Compound, Case, Functional, Remark, Result
wurtzite AlN(0001) thin-film capacitor with its top and bottom Pt(111) electrodes shorted together, "8 cation planes thick, fcc Pt strained to fit the film, abrupt single-domain model, with 2/3 N added for each outermost cation at its top interface", RPBE on r²SCAN+rVV10 geometries, not checked against measurements; an electrode reconstructed, difference in average electron barrier height of the two interfaces (polarization up minus down) -0.25 eV; net energy change on reversing the polarization from down to up -0.28 J/m²
a shorted capacitor of polar (Pca21) ZrO2 (001) between W(110) electrodes, "8 cation planes thick, bcc W strained to fit the film, abrupt single-domain model, polarization counted from cubic fluorite, with 1 O added for each outermost cation at its top interface", r²SCAN+rVV10, not checked against measurements, difference in average electron barrier height of the two interfaces (polarization up minus down) -0.53 eV; net energy change on reversing the polarization from down to up -0.06 J/m²; bias VTE on the top electrode for degenerate ±P states (linear approximation) 0.06 V